Calculated properties

HSE06 hybrid DFT gives Na3BO3 (space group Pmmn) a computed band gap of 4.5 eV.
DD-r2SCANH gives Be2BCN (space group P63/mmc) a computed band gap of 2.5 eV.
HSE06 hybrid DFT predicts that FeSbTe (space group P21/c) has a computed band gap of 1.2 eV.
r2SCAN meta-GGA gives Ca3Ni7B2 (space group R-3m) a computed band gap of 0.0 eV.